{"formula": "Eu9MgB20O41S2", "sg": "P63/m", "xc": "DFT-r2SCAN", "formation energy from the elements [eV/atom]": -2.87}